Computed values

PBE gives Cs$_{12}$Bi$_{3}$Sb (Pm$\bar{3}$m) a density of 4.574 g/cm³, a mean distance to the nearest neighbour of 4.090 Å, a lattice constant a of 9.476 Å, a mean distance from Sb to its 8 nearest neighbours of 4.077 Å and a mean distance from Bi to its 8 nearest neighbours of 4.112 Å.
PBEsol predicts that N substituting for C in rock-salt TaC (Fm-3m) (1 in 16) (remark: doubtful) has a substitution energy of -1.05 eV.
PET-OMAD-S+D3(BJ) (machine-learned potential) gives GaScAl$_{2}$B$_{2}$N$_{6}$ (Cm) a volume of 9.3 Å³/atom.
LDA gives a (110)-oriented film of TiSnS$_{4}$ (thickness t ≈ 8 Å (ordered-cell indices), Se substitution at the outermost S sites) an ionization energy of 6.18 eV.
r2SCAN gives W$_{2}$MoC$_{3}$ (Cm) a volume of 10.4 Å³/atom.
LDA gives S-site P (next to 2 Pt and 1 Sn) in Sn$_{2}$PtS$_{2}$Se$_{4}$ (Cm) (on 1 of 6 sublattice sites) (remark: doubtful: it includes the strain energy of another functional's geometry) a substitution energy of 0.91 eV.
LDA predicts that B-site Si (site 1 of 2) in GaB$_{2}$As$_{3}$ (P3m1) (on 1 of 8 sublattice sites) (remark: doubtful) has a net spin moment of the cell of 0.212 μB and a largest spin moment on one atom of 0.011 μB.
HSE06@PBE predicts that a neutral Se vacancy in a sheet of TlGaSSe (36-atom supercell) has a theoretical widest gap near the Fermi level of 1.630 eV and a theoretical gap between filled and empty levels of 1.630 eV.